## Sn-doped m-HfO₂ (P21/c), 6.25 cat% Sn, epitaxial constraint: polar phase (001), biaxial strain 0%, orientation of lowest energy for this phase, 1 SQS, Hf₃₀Sn₂O₆₄
DFT-r2SCAN results
remark: not checked against measurements
shortest cell edge in the pseudocubic setting: 5.027 Å
intermediate pseudocubic lattice parameter: 5.255 Å
long-axis lattice parameter of the pseudocubic cell: 5.275 Å

## monoclinic O₂Zr in P2₁/c, no. 14, Mg_Zr–Ge_Zr pair, charge -2, atom: Mg with 7 O at 2.09 to 2.65 Å, part of the defect
r²SCAN ΔSCF results
remark: such values missed their lab check, which had only other elements; the frozen core may make Mg's shifts 10 to 20% too large
ΔEB(Mg 2p) relative to Mg_Zr (q = -2): 0.24 eV
initial-state term of ΔEB(Mg 2p) (reference: Mg on the Zr site, defect charge -2): 0.23 eV
final-state contribution to the Mg 2p core-level shift relative to Mg on the Zr site in charge state -2: 0.01 eV

## otherwise clean Ge(001)-2×1, reaction H* + H* → H2(g) (recombinative desorption) at facing atoms of two dimer rows (Ge-H and Ge-H), 2.56 nm² cell
transition-state theory on r²SCAN+rVV10 results
remark: this method missed its lab check on barriers
log10 k (k in s⁻¹) at 300 °C: -1.9
log10 k (k in s⁻¹) at 400 °C: 0.4
log10 k (k in s⁻¹) at 500 °C: 2.2

## prereaction complex for the ligand exchange Si(CH₃)(OCH₃)₃(g) + Al(CH₃)₃(g) → Si(CH₃)₂(OCH₃)₂(g) + Al(CH₃O)(CH₃)₂(g), spin singlet
PW6B95-D3(BJ)//ωB97X-D3(BJ) results
remark: not checked against measurements
enthalpy at 298 K with respect to the infinitely separated reactants: -81.9 kJ mol⁻¹

## amorphous In-Ga-Zn-O (In:Ga:Zn = 3:1:1), O atom (bonded to 1 In, 2 Ga and 1 Zn at 1.86 to 2.30 Å), pristine structure from quench run 7
HSE06 on r²SCAN geometries results
remark: such values missed their lab check; a learned potential made the glass; the sign means little, as η is near 1
¹⁷O C_Q: 3.42 MHz

## clean AlN(0001)-2×2 with Al adatoms, reaction B(C2H5)3(g) → B(C2H5)2* + C2H5* (dissociative adsorption; B(C2H5)2 goes to the Al adatom and C2H5 to the Al rest atom) at an adatom and the nearest rest atom (bare Al and bare Al), 1.00 nm² cell
RPBE//r²SCAN+rVV10 results
remark: not checked against measurements
reactant adsorption energy (negative if bound): 0.27 eV
reaction energy ΔEr with respect to the isolated reactants: 0.50 eV

## orthorhombic N₂OSi₂ in Cmc2₁, no. 36, P_Si–C_N pair, charge +1, spin 1/2, about C1 symmetry, nucleus: O with 1 P at 1.56 Å and 1 Si at 1.69 Å, 2.63 Å from the atom with the most spin
DFT-HSE06 results
oxygen-17 hyperfine interaction tensor eigenvalue closest to zero: -19.9 MHz
intermediate-magnitude principal value of the ¹⁷O hyperfine tensor: -20.1 MHz
principal component of A(¹⁷O) with the largest absolute value: -35.6 MHz
core-polarization contribution to the ¹⁷O isotropic hyperfine coupling constant: 3.59 MHz

## individual Ni adatom at the Mg(0001) B-step with triangular microfacets
transition-state theory on r²SCAN+rVV10 results
remark: this method missed its lab check on barriers; the adatom is metastable, as it's lower once it enters or rearranges the surface
step-down hop rate per path at 25 °C: 3600 s⁻¹
step-down hop rate per path at 100 °C: 230000 s⁻¹
step-down hop rate per path at 250 °C: 2.6e+07 s⁻¹
step-down hop rate per path at 400 °C: 3.7e+08 s⁻¹

## hydroxylated α-Al₂O₃ substrate, (0001) face, bridging OH site density 15.3 nm⁻², reaction O-H* + (O)2MoF4* → (O)3MoF3* + HF (later ligand exchange; following O-H* + MoF6 → O-MoF5* + HF and then O-H* + O-MoF5* → (O)2MoF4* + HF; the grafted Mo is bonded to two O and one OH of the surface), 1.37 nm² surface cell
rev-vdW-DF2//r²SCAN+rVV10 results
remark: r2SCAN+rVV10 missed its lab check on barriers; the path ends above the lowest product, and the step's own rise may be far lower
ΔE‡_overall, largest rise from any state to a subsequent one, desorption step included: 0.86 eV

## fluorinated (001)-oriented m-HfO₂ slab with 7.6 bridge-bonded F atoms per nm², C atom (bonded to 3 H and N; one of 8 alike) of intact adsorbed Hf(NMe2)4, adsorbate coverage of 0.95 per nm²
r²SCAN on r²SCAN+rVV10 geometries results
remark: one of several forms of this termination; the surface is metastable, as it has a lower form
ground-state q_Bader(C): 0.31 e
Bader charge on core-ionised C, counting the hole's positive charge: -0.81 e
change in adsorbate Bader electron population from the ground state to the core-hole state (overestimates electron transfer): 0.15
initial-state C 1s CLS range over like atoms (max − min): 0.42 eV

## clean Al(111), ordered monolayer of the phosphonic acid C18H39O3P (R-PO(OH)2 → RPO3* + H2, R = octadecyl), 3.63 molecules/nm², 1 per cell
BEEF-vdW on rev-vdW-DF2 geometries results
remark: not checked against measurements
bare-substrate work function: 4.29 eV

## Pt(CH₂CHCH₂)₂ + HI → Pt(CH₂CHCH₂)I + CH₃CHCH₂ (gas-phase protonolysis)
PBE0-D3(BJ)//ωB97X-D3(BJ) results
remark: the same calculation in ωB97M-V missed its lab check on activation energies
ΔHTS (298 K, singlet, step 1 of 2, vs. separated reactants): 16.4 kJ mol⁻¹

## ligand redistribution SiH(CH₂CH₃)₂(CH₃)(g) + Zn(C₂H₅)₂(g) → SiH(CH₂CH₃)₃(g) + Zn(C₂H₅)(CH₃)(g)
ωB97X-D3(BJ) results
entropy of activation at 298 K with respect to the free reactants (singlet channel, 1 bar standard state): -214.8 J/(mol K)
ΔZPE‡ (singlet, relative to separated reactants): 3.7 kJ mol⁻¹

## clean Mo(110), band of the symmetric N-H stretch of NH2 bonded to two Mo (one mode per cell) at the reacting site before the step NH2* → NH* + H* (earlier: NH2 is adsorbed alone), cell area 1.1 nm²
rev-vdW-DF2 results
remark: such values missed their lab check in r2SCAN+rVV10
harmonic frequency: 3305 cm-1

## nitrogen on the oxygen site with added hydrogen near the interface of a-HfO₂ on a-InGaZn₄O₇, 6.7 Å from interface 1 on the amorphous InGaZn₄O₇ side
DFT-HSE06 results
remark: one site in one model; includes a wider rearrangement of the stack; an unsure charge correction; its depth differs with its charge; the passivant doesn't stay bonded at the defect; binding against interstitial H probably comes from the glass's unlike sites, not an attraction; not checked against measurements
H binding energy relative to interstitial H 5.8 Å into a-InGaZn₄O₇, positive if bound, EF at midgap of a-InGaZn₄O₇: 0.72 eV

## tetragonal Al₃Ru₂ in I4/mmm, no. 139, Rh in solid solution, rich limits from the elemental reference phases or the onset of spontaneous vacancy formation, neglecting secondary compound phases
optB86b-vdW on r²SCAN geometries results
remark: the same calculation in r2SCAN missed its lab check; this route is in doubt
equilibrium activation energy Q for diffusion via Ru vacancies in the Ru-rich limit, measured from its lowest-energy site: 5.41 eV
equilibrium activation energy for diffusion by the Al vacancy mechanism, relative to its most stable site (Ru-rich limit): 3.91 eV
equilibrium activation energy for diffusion by the Ru vacancy mechanism, relative to its most stable site (Al-rich limit): 3.74 eV
equilibrium activation energy Q for diffusion via Al vacancies in the Al-rich limit, measured from its lowest-energy site: 7.81 eV

## initially clean MgO(100) in which O is replaced by 2 F, 5.7 per square nanometre, recoil ejection of Mg from the surface, Mg kicked along the outward surface normal with 13.92 eV, bonded by 3 Mg-O and 2 Mg-F bonds, 2.27 Å beneath the topmost atom, 1.41 nm² supercell, T = 0 K, single trajectory
r²SCAN molecular dynamics results
Mg kinetic energy perpendicular to the surface at 51.69 fs: 2.05 eV
Mg kinetic energy perpendicular to the surface at 65.86 fs: 1.39 eV
Mg kinetic energy perpendicular to the surface at 82.29 fs: 1.09 eV
Mg kinetic energy perpendicular to the surface at 100 fs: 0.95 eV
Mg kinetic energy perpendicular to the surface at 118 fs: 0.85 eV

## cubic Y2O3 in Ia-3, Cu on Y's site, on the Y site with 6 O neighbours at a mean 2.28 Å, net spin 1 μB at charge +1 and 2 μB at charge 0, in a metastable form at charge 0
DD-r²SCAN results
remark: the host also self-traps holes; such values missed their lab check
Eem^vert (h⁺ capture, initial q = 0): 0.33 eV
vertical photoionisation energy for hole release from charge state +1: 2.84 eV

## splitting of adsorbed SiHI₂ into adsorbed SiHI and one iodine adatom on the silicon-terminated (210) face of HfSi (axis lengths b < c < a)
optB88-vdW//rev-vdW-DF2 results
remark: not checked against measurements; an adsorbate has partly split
ΔE_rxn (species adsorbed separately): -0.20 eV

## zero-bias junction of FE Hf₀.₅Zr₀.₅O₂(001) (Pca2_1) with Ta-terminated TaN(111) on both sides, 8 cation planes thick, ordered alloy, rock-salt TaN strained to fit the film, abrupt single-domain model, polarization counted from cubic fluorite, with 1/2 O added and 1/2 H added for each outermost cation at its top interface, polarized toward the top interface
PBEsol on r²SCAN+rVV10 geometries results
remark: the same calculation in HSE06 missed its lab check; an electrode reconstructed
electron SBH at the interface on the tail side of the polarization vector: 0.81 eV
electron barrier height for polarization directed toward the interface: 1.11 eV
p-type SBH (polarization away from the interface): 3.23 eV
p-type Schottky barrier with polarisation pointing towards the interface: 2.93 eV

## beta-Ga2O3 in C2/m, S on O's site, on the O site with 3 Ga neighbours at a mean 1.91 Å, net spin 0 μB at charge +4 and 1 μB at charge +3, in a metastable form at charge +4
DD-r²SCAN results
remark: it has rearranged away from the named sites; the same atoms are lower as another defect; one charge is never the lowest (negative U)
trap level Et − Ev (4+/3+): 2.42 eV
trap depth Ec − Et (4+/3+): 3.12 eV

## diamond(100) slab with Cl surface coverage of 4.0 atoms per square nanometre, built from the bare (2×1) surface with symmetric dimers, 1.01 nm² surface cell
HSE06//r²SCAN+rVV10 results
remark: r2SCAN+rVV10 missed its lab check on level shifts; r2SCAN+rVV10's magnetism here may be an artefact
valence band edge of the top half of the slab, referenced to the vacuum level: -6.43 eV
LUMO energy of the top half of the slab with respect to the vacuum level: -3.79 eV

## amorphous In-Ga-Zn-O (In:Ga:Zn = 2:1:1), O atom (of a hydroxyl; neighbours In at 2.20 Å (which has 5 O), Zn at 2.27 Å (4 O), In at 2.49 Å (6 O); H at 0.977 Å; 0.98 Å from the defect) at interstitial H (charge +1; as a hydroxyl; nearest metals Zn at 2.6 Å, In at 2.6 Å, In at 2.6 Å, Zn at 3.0 Å and Ga at 3.0 Å), 1 eV smearing, energy calibration from the experimental ZnO peak position
r²SCAN with a full core hole results
remark: not checked against measurements; a learned potential made the glass
O K-edge absorption intensity at the top of peak 1 of 2 (as a cross section): 1.27 Mb
O K-edge XAS intensity at the top of peak 2 of 2 (as a cross section): 1.12 Mb

## vacancy-mediated diffusion of substitutional S paired with a vacancy on the Al sublattice along the Σ3 (111)[11̄0] symmetric tilt boundary of CsCl-type RhAl
DFT-PBEsol results
remark: not checked against measurements
ΔE_seg (reference: same defect in bulk RhAl, negative = segregation favored): -2.02 eV

## COOH adsorbed on Ru(10-15) precovered with 1.2 chd per nm², 1.69 nm² cell, chd: 1,3-cyclohexadiene
RPBE//rev-vdW-DF2 results
remark: the same calculation in rev-vdW-DF2 missed its lab check on clean surfaces; the clean surface's cell may differ in width
E_ads − E_ads(clean surface), positive if weaker: 0.08 eV

## amorphous In-Ga-Zn oxide (In:Ga:Zn = 1:1:2), Zn atom (bonded to 4 O; to 5 O without the defect; 2.56 Å from the defect) at an O vacancy holding two H (charge 0; as two H on metals; the missing O was bonded to 2 In and 2 Zn; nearest metals Zn at 1.8 Å, In at 2.2 Å, In at 2.4 Å, Zn at 2.6 Å and Ga at 3.3 Å)
LAK on r²SCAN geometries results
remark: such values missed their lab check; a learned potential made the glass
⁶⁷Zn NQCC (C_Q): 20.2 MHz

## the gas-phase ligand exchange MoO2Cl2 + In(CH3)3 → MoO2(CH3)Cl + In(CH3)2Cl
CCSD(T)//ωB97X-D3(BJ) results
remark: not checked against measurements
enthalpy of reaction at 298 K: -38.7 kJ mol⁻¹

## interstitial-type O defect near the boundary of non-crystalline HfO₂ on non-crystalline InGa₃Zn₂O₈, 6.3 Å into the amorphous InGa3Zn2O8 from interface 1, bonded to 1 Ga + 1 O at charge +1, bonded to 1 Ga + 1 In + 2 Zn at charge -2
DFT-HSE06 results
remark: one site in one model; a metastable level; includes a wider rearrangement of the stack; the defect moves or rebonds away from this site; not converged with the cell's size; its depth differs with its charge; this method missed its lab check
(-1/-2) charge transition level above the a-InGa₃Zn₂O₈ VBM: 1.41 eV
energy from the -1/-2 transition level up to the amorphous InGa₃Zn₂O₈ CBM: 1.45 eV
(-1/-2) charge transition level above the a-HfO₂ VBM: 1.04 eV
energy from the -1/-2 transition level up to the amorphous HfO₂ CBM: 4.52 eV

## α-quartz SiO2 in P3221, C on Si's site next to Ge on Si's site, net spin 1 μB at charge +1 and 0 μB at charge 0
DFT-r2SCAN results
remark: one vibration describes it poorly; such values missed their lab check
ħω_eff, charge state q = +1, along the +1/0 configuration coordinate: 27 meV
Huang–Rhys factor on the q = 0 potential energy surface, starting from the q = +1 structure: 38
ħω_eff, charge state q = 0, along the +1/0 configuration coordinate: 66 meV
FWHM at 0 K of the luminescence from electron capture by a centre of charge +1: 0.55 eV

## aqueous conversion of [Zr(H3SiO4)2(H2O)6]²⁺ (dodecahedral, singlet, ligand bound by 2 O, protonated at O ×6) to [Zr(H3SiO4)2(H2O)4]²⁺ (octahedral, singlet, ligand bound by 2 O, protonated at O ×6), balanced by liquid water; ligand, in any protonation state: silicate
PBE0-D3(BJ)/SMD//B3LYP-D4 with no outer waters results
remark: not checked against measurements
standard free energy change ΔG° at 25 °C: -11.3 kJ mol⁻¹

## H-terminated Si₀.₅Ge₀.₅(100)-(2×1) (one H per dimer atom), surface Si atom (bonded to H, Si and Ge, and to O of the adsorbate; level with the adsorbate-free surface's top heavy atom) beside reacted tBuOH (split into C4H9O (on Si) and H (on Ge)), adsorbate coverage of 0.82 per nm²
r²SCAN ΔSCF on r²SCAN+rVV10 geometries results
remark: one random arrangement of the alloy; other products may be lower
binding energy Eb of the silicon 2p3/2 level with respect to the vacuum level of the surface without adsorbates (calibrated to one measured line): 104.86 eV
Si 2p3/2 core-level shift with respect to the substrate line: 0.90 eV
initial-state term of ΔEB(Si 2p3/2) relative to the substrate line: 0.29 eV
final-state contribution to the Si 2p3/2 core-level shift relative to the substrate peak: 0.61 eV

## clean Ni(111), ordered monolayer of the amine C10H6F17N (R-NH2 → RNH2*, R = 1H,1H,2H,2H-perfluorodecyl), 3.21 molecules/nm², 1 per cell
optB88-vdW on rev-vdW-DF2 geometries results
remark: not checked against measurements; uncertain by about 0.2 μB
m_spin(coated FM slab) − m_spin(uncoated FM slab): -0.2 μB per molecule